Calculated properties

[HSE06+SOC] S3 Sn4 Te1 (Pm): undoped conductivity over relaxation time (300 K) = 6.4e-06 ×10¹⁸ per Ω m s
[GW (G0W0 from r2SCAN)] Ba3 La4 O9 (R3): calculated band gap = 4.68 eV
[r2SCAN+rVV10] La8IrSe4S3 (R-3m), 193Ir Mössbauer spectrum: quadrupole splitting (Ir) = 0.67 mm/s, field gradient Vzz (Ir) = 4.33 ×10²¹ V/m², field gradient's asymmetry (Ir) = 0.00
[DFT (r2SCAN)] Ag1 La2 O1 Sc1 (P4/mmm): bulk modulus = 69 GPa
[r2SCAN+rVV10 with HSE06 band edges] YCu5 (10-10) [P6/mmm]/BiTaO4 (100) [Pnna] interface (remark: this method failed a lab check: a barrier's change between two metals on one substrate): electron barrier = 0.30 eV, hole barrier = 3.84 eV
[r2SCAN+rVV10] Au1 Cl6 Cu1 Tl2 (I4/mmm): field gradient Vzz (Au) = -1.92 ×10²¹ V/m², field gradient's asymmetry (Au) = 0.00, quadrupole coupling size (Au) = 25.4 MHz, highest NQR line (Au) = 12.7 MHz
[r2SCAN+U] LaNiTeO6 (C2): rms displacement along one axis at 0 K (La) = 0.035 Å, rms displacement along one axis at 0 K (Ni) = 0.036 Å, rms displacement along one axis at 0 K (Te) = 0.029 Å, rms displacement along one axis at 0 K (O) = 0.057 Å
[r2SCAN with HSE06 band edges] KNaSmTaO5 (P4/nmm), Na on K's site, in the growth that favours it most: formation energy with Fermi level at valence band top (charge +1) = -0.41 eV, formation energy with Fermi level at valence band top (charge 0) = 0.59 eV